1. bare Ru(0001) versus amorphous SiO2 with 4.1 OH per nm², initial uptake of tricarbonyl(trimethylenemethane)ruthenium after the inhibitor 1,2,4-triazole (100 Pa; a layer with a one-molecule gap in each cell wherever it stays), precursor at 10 Pa: transition-state theory on r²SCAN+rVV10 (no better than guessing on published processes) (remark: this method missed its lab check on sticking probabilities; first steps on ideal surfaces, not a film's selectivity; one patch of a glass that a learned potential made; the reference surface relaxed to a lower form; the slab has a lower form; this approach missed its lab check on selectivity; uptake on Ru(0001) is rough) log10[uptake rate on Ru(0001) / uptake rate on SiO2] at 150 °C 7.6